First-principles data

We ran r²SCAN on Ti6AlC2H (R3m) and found that its density is 4.25 g/cm³, its energy above competing phases is 65 meV/atom, its cohesive energy is 5.53 eV/atom and its states at Fermi level is 0.54 per eV per atom.

We ran r²SCAN on SnS (P213) and found that its density is 4.53 g/cm³, its energy above competing phases is 38 meV/atom and its cohesive energy is 3.56 eV/atom. Experimentally, SnS (Pnma) has a density of 5.08 g/cm³ (288 to 298 K) and a cohesive energy of 682 kJ/mol (heats of formation).

We ran HSE on CaO₉Sr₄ (I4/mmm, #139) and found that its net magnetic moment is 0.0 μB/atom.

We ran r²SCAN on MgNi3In2 (P6/mmm) and found that its density is 7.14 g/cm³, its energy above competing phases is 45 meV/atom, its cohesive energy is 3.57 eV/atom and its states at Fermi level is 0.45 per eV per atom.

When C₄CaCdN₄Se₄ (P1̄, #2) (gap: own, wavelength: 589, thickness: 500) is calculated with r2SCAN with independent particles and r2SCAN's gap, at long wavelengths, the long-wave refractive index by independent particles is 2.00 and the long-wave birefringence by independent particles is 0.592.

When Ba₂HLaN₂ (P3̄m1, #164) is calculated with HSE, the net magnetic moment is 0.0 μB/atom.

We ran phonons alone in PBEsol, at 300 K on HfTiSi4 (Amm2) and found that its mean free path of electrons at 300 K is 14.8 nm.

When Cu₃Na₃O₂Te (R3̄m, #166) is calculated with r²SCAN, the volume is 18 Å³/atom.

When K₄Nb₃O₁₂Sb (R3̄m, #166) is calculated with r²SCAN, the density is 4.91 g/cm³ and the cohesive energy is 5.49 eV/atom.

When AsO₄Sb (Pnma, #62) is calculated with HSE (remark: without LO-TO splitting), the highest zone-center phonon frequency is 913 cm-1.

We ran HSE on O₃Te (Pnma, #62) and found that its calculated least direct gap is 2.88 eV.

We ran r²SCAN on AuBi2 (Pa-3) and found that its net magnetic moment is 0.0 μB/atom.